1. cubic dysprosium sesquioxide, substitutional Pd impurity at the Dy site, substitutional site 8a, coordination number 6 with O ligands, mean bond length at the site 2.28 Å: DFT-HSE06 nearest-neighbor Pd-O distance (charge state -1) 2.31 Å, off-center displacement of Pd (charge state -1) 0.00 Å, nearest-neighbor Pd-O distance (charge state -2) 2.36 Å, off-center displacement of Pd (charge state -2) 0.00 Å, nearest-neighbor Pd-O distance (charge state -3) 2.08 Å, off-center displacement of Pd (charge state -3) 1.28 Å